DFT results

* RbNpCl2F6 (Immm): r²SCAN+rVV10 average atomic basin volume of rubidium from Bader analysis 25.8 Å^3, average atomic basin volume of neptunium from Bader analysis 15.2 Å^3, average atomic basin volume of chlorine from Bader analysis 27.5 Å^3, average atomic basin volume of fluorine from Bader analysis 17.6 Å^3
* Tm4Zn5Ge6 (Cmc21): DFT (r2SCAN) average atomic basin volume of thulium from Bader analysis 16.0 Å^3, average atomic basin volume of zinc from Bader analysis 15.5 Å^3, average atomic basin volume of germanium from Bader analysis 24.5 Å^3